Calculated properties

## tetragonal IrKSi (P4/nmm, No. 129)
r2SCAN results
plasma frequency along a: 2.73 eV
plasma frequency along b: 2.73 eV
plasma frequency along c: 0.12 eV

## orthorhombic Pd$_{2}$MgSi (Pnma, No. 62)
r2SCAN+rVV10 results
plasma frequency along a: 4.08 eV
plasma frequency along b: 4.09 eV
plasma frequency along c: 4.30 eV
highest plasma frequency of any direction: 4.30 eV

## RbNbSe3 (Cmc21)
r2SCAN+rVV10 results
plasma frequency along a: 0.39 eV
plasma frequency along b: 0.39 eV
plasma frequency along c: 0.60 eV
highest plasma frequency of any direction: 0.60 eV

## 1T-LiTiS2 (P-3m1)
r2SCAN+rVV10 results
plasma frequency along a: 2.97 eV
plasma frequency along b: 2.97 eV
plasma frequency along c: 1.26 eV
highest plasma frequency of any direction: 2.97 eV

## orthorhombic Bi$_{4}$Cd$_{3}$Ba$_{2}$ (Cmce, No. 64)
r2SCAN+rVV10 results
plasma frequency along a: 4.43 eV
plasma frequency along b: 1.30 eV
plasma frequency along c: 1.74 eV
highest plasma frequency of any direction: 4.43 eV

## Pb2Bi2Te5 (P-3m1)
r2SCAN+rVV10 results
plasma frequency along a: 1.08 eV
plasma frequency along b: 1.08 eV
plasma frequency along c: 0.52 eV
highest plasma frequency of any direction: 1.08 eV

## Ta5Ge2As (I4/mcm)
r2SCAN+rVV10 results
plasma frequency along a: 4.80 eV
plasma frequency along b: 4.80 eV
plasma frequency along c: 4.82 eV
highest plasma frequency of any direction: 4.82 eV

## Rh4In3Ga (Im-3m)
r2SCAN+rVV10 results
plasma frequency along a: 4.88 eV
plasma frequency along b: 4.88 eV
plasma frequency along c: 4.88 eV
highest plasma frequency of any direction: 4.88 eV

## orthorhombic Bi$_{2}$Au$_{2}$Ca$_{3}$ (Immm, No. 71)
r2SCAN+rVV10 results
plasma frequency along a: 2.66 eV
plasma frequency along b: 1.48 eV
plasma frequency along c: 2.28 eV
highest plasma frequency of any direction: 2.66 eV

## orthorhombic PdNi$_{2}$S$_{4}$ (Imma, No. 74)
r2SCAN+rVV10 results
plasma frequency along a: 2.36 eV
plasma frequency along b: 2.68 eV
plasma frequency along c: 2.51 eV
highest plasma frequency of any direction: 2.68 eV

## monoclinic Sc$_{3}$Te$_{2}$S$_{2}$ (C2/m, No. 12)
r2SCAN+rVV10 results
plasma frequency along a: 2.26 eV
plasma frequency along b: 3.62 eV
plasma frequency along c: 2.46 eV
highest plasma frequency of any direction: 3.62 eV

## monoclinic Sn$_{2}$Cu$_{2}$Sr (C2/m, No. 12)
r2SCAN+rVV10 results
plasma frequency along a: 5.41 eV
plasma frequency along b: 5.11 eV
plasma frequency along c: 4.34 eV
highest plasma frequency of any direction: 5.42 eV